Formula, System, Theory, Remark, Arrhenius activation energy of the surface reaction starting from the adsorbed state at 250 °C [eV], log10 of the prefactor of the reaction from the adsorbed state in s⁻¹ at 250 °C, log10 of the rate constant from the adsorbed state in s⁻¹ at 250 °C
methylated amorphous SiO2 with 2.8 × 10¹⁴ Si-CH3/cm² and 1.4 × 10¹⁴ OH/cm² (SiOCH model), "reaction O-H* + Ru(acac)2(CO)2 → O-Ru(acac)(CO)2* + Hacac (Ru(acac)2(CO)2 = bis(acetylacetonato)dicarbonylruthenium) at a full inhibitor layer of acetic acid (bound by AcOH + OH* → C2H3O2* + H2O; 0.7 per nm²), 1.45 nm² cell, gas at 10 Pa", transition-state theory on r2SCAN+rVV10, "not checked against measurements; crowded by its periodic images; from a constrained structure, not a true saddle; one patch of a glass that a learned potential made; the slab may have a lower form; the top may be a constrained point on the way into the layer; with estimated vibrations", 1.95, 11.7, -7.1